Calculated properties

rhombohedral Tl2PoTe3 in R-3m by r2SCAN => volume per atom 36.7 Å³ per atom
Sc4Mg3Ag3 in P4/nmm by r2SCAN => volume per atom 20.9 Å³ per atom
Zr2IrSn in C2/m by r2SCAN => volume per atom 21.2 Å³ per atom
Cu2ZnMnIn2O6 in Pm by r2SCAN+U => volume per atom 12.6 Å³ per atom
monoclinic GeMoSe5 in P2_1 by r2SCAN+rVV10 => volume per atom 26.1 Å³ per atom
triclinic Li2CoMn7Fe2W4O24 in P1 by r2SCAN+U => volume per atom 11.0 Å³ per atom
triclinic FeO(OH)·H2O in P1 by r2SCAN+U+rVV10 => volume per atom 7.9 Å³ per atom
AcCo2Si2 in I4/mmm by r2SCAN => volume per atom 17.6 Å³ per atom
monoclinic Sn2Si in P2_1/m by r2SCAN => volume per atom 30.4 Å³ per atom
tetragonal CoMn2S3 in P-4m2 by r2SCAN+rVV10 => volume per atom 19.8 Å³ per atom
trigonal PdAgGa2 in P-3m1 by r2SCAN => volume per atom 16.8 Å³ per atom
tetragonal Ba2NiO4 in I4/mmm by r2SCAN => volume per atom 14.6 Å³ per atom
trigonal NaLiSrS2 in P3m1 by r2SCAN+rVV10 => volume per atom 22.6 Å³ per atom
Y3B in Cmcm by r2SCAN => volume per atom 25.5 Å³ per atom
rhombohedral B7C6N7 in R3m by r2SCAN => volume per atom 5.8 Å³ per atom
Hf2CO2 in P21/m by r2SCAN+rVV10 => volume per atom 11.8 Å³ per atom